surface reaction CH$_{3}$CHCH$_{3}$_ads → CH$_{3}$CHCH$_{2}$_ads + H_ads on TiN(100), N/Ti termination; optB88-vdW//rev-vdW-DF2 (remark: not checked against measurements); reaction energy E$_{rxn}$, non-interacting separate adsorbates 0.70 eV